Computed values

Sn3Si4C3 (space group R3m) (+2% biaxial strain in the (0001) plane) was studied in DFT (PBEsol), where its mean in-plane stress (negative in compression) equals 2.550 GPa. Na$_{2}$CuAg$_{3}$Cl$_{6}$ (space group C2) (-3.6% biaxial strain parallel to (100), zero out-of-plane strain) was studied in DFT (r2SCAN), where its mean in-plane stress (negative in compression) equals -0.252 GPa. Within r2SCAN+D3(BJ)-ATM+SOC, Ti$_{3}$InN (space group Pm$\bar{3}$m) ((001) biaxial strain, ε = -2%) is found to have a mean in-plane stress (negative in compression) of -1.540 GPa. Within mBEEF, ordered Sr$_{0.5}$Ca$_{0.5}$Sb$_{2}$ (space group P$\bar{1}$) ((001) biaxial strain, ε = +1%) is found to have a mean in-plane stress (negative in compression) of 0.571 GPa. Within r2SCAN-L, NaAlSe$_{2}$ (space group C2/c) ((001) biaxial strain, ε = -1.6%) is found to have a mean in-plane stress (negative in compression) of -0.735 GPa. SnSeTe (space group P$\bar{3}$m1) ((0001) biaxial strain, ε = +3%) was studied in DFT-LDA, where its mean in-plane stress (negative in compression) equals 1.069 GPa. NaLiCdO2 (space group C2/m) (+2.25% biaxial strain in the (001) plane, other dimensions held) was studied in DFT (PBEsol), where its mean in-plane stress (negative in compression) equals 3.468 GPa. Within DFT (PBEsol), Lu$_{2}$OSeF$_{2}$ (space group R$\bar{3}$m) (+2% biaxial strain parallel to (11$\bar{2}$0), zero out-of-plane strain) is found to have a mean in-plane stress (negative in compression) of 4.872 GPa. Within DFT-LDA, Ag$_{2}$AsS$_{3}$ (space group Imm2) ((100) biaxial strain, ε = -4.5%) is found to have a mean in-plane stress (negative in compression) of -3.795 GPa. Within hybrid DFT (HSE06), body-centered cubic Na ((111) biaxial strain, ε = -0.75%) (remark: doubtful: differences from other cells or methods may come from unequal k-meshes, smearings or other settings) is found to have a mean in-plane stress (negative in compression) of -0.150 GPa. Within DFT (PBEsol), Sr2TaNO3 (space group Cmcm) (-3.6% biaxial strain in the (010) plane) is found to have a mean in-plane stress (negative in compression) of -10.64 GPa. Sn$_{6}$STe$_{5}$ (space group P$\bar{3}$m1) ((10$\bar{1}$0) biaxial strain, ε = -4.5%) was studied in DFT (r2SCAN), where its mean in-plane stress (negative in compression) equals -3.420 GPa. rhombohedral BaBiO$_{3}$ ((11$\bar{2}$0) biaxial strain, ε = +1.5%) was studied in DFT (r2SCAN), where its mean in-plane stress (negative in compression) equals 2.064 GPa. AgTlGeF6 (space group P312) (-4.5% biaxial strain in the (0001) plane, other dimensions held) was studied in DFT (PBEsol), where its mean in-plane stress (negative in compression) equals -5.314 GPa. Within DFT (PBEsol), BaAgGa3 (space group I4mm) (+2.4% biaxial strain in the (001) plane) is found to have a mean in-plane stress (negative in compression) of 1.620 GPa. ordered Ta$_{0.5}$Nb$_{0.5}$Mo$_{4}$ (space group Cmmm) ((001) biaxial strain, ε = +2%) was studied in hybrid DFT (HSE06), where its mean in-plane stress (negative in compression) equals 7.931 GPa. CuAgGeS2Te (space group Cm) (+3% biaxial strain in the (010) plane, other dimensions held) was studied in DFT (PBEsol), where its mean in-plane stress (negative in compression) equals 3.963 GPa. Within DFT (r2SCAN), ScZrTaO6 (space group P42nm) (+2.4% biaxial strain in the (001) plane, other dimensions held) is found to have a mean in-plane stress (negative in compression) of 9.615 GPa. Sr6S5Se (space group C2/m) (+2.25% biaxial strain in the (001) plane, other dimensions held) was studied in DFT (PBEsol), where its mean in-plane stress (negative in compression) equals 2.461 GPa. Within PET-OMat-S+D3(BJ) (machine-learned potential), AcRhH$_{6}$ (space group R$\bar{3}$m) ((0001) biaxial strain, ε = -3%) is found to have a mean in-plane stress (negative in compression) of -4.925 GPa. Within DFT (PBEsol), Hf4SnPbAs6 (space group I-42m) (+1.6% biaxial strain in the (100) plane) is found to have a mean in-plane stress (negative in compression) of 3.957 GPa. Bi$_{2}$O$_{2}$S (space group P$\bar{3}$m1) (+2% biaxial strain parallel to (0001), zero out-of-plane strain) was studied in SOGGA11, where its mean in-plane stress (negative in compression) equals 3.930 GPa. Sc$_{4}$La$_{3}$BiO$_{12}$ (space group P1) (+2% biaxial strain parallel to (001), zero out-of-plane strain) was studied in DFT (PBEsol), where its mean in-plane stress (negative in compression) equals 5.284 GPa. CaGe$_{3}$S$_{4}$ (space group Pm) ((010) biaxial strain, ε = +1.2%) was studied in DFT-LDA, where its mean in-plane stress (negative in compression) equals 0.958 GPa.